{"compound": "Si–N bond cleavage in the silicon nitride cluster model Si(OH)3-NH2 by F⁻ with NH4⁺ in aqueous solution", "system": "associative mechanism, not the lowest pathway located, 3 additional explicit waters, preformed etchant complex at 1 mol/L", "method": "r2SCAN-D4/SMD//B3LYP-D4", "remark": "this method missed its lab check; ωB97M-V's Si-N barriers are far below those from measured etch rates", "Gibbs energy of activation at 25 °C taken as the largest increase from the reactants or any preceding minimum [kJ/mol]": 30.8}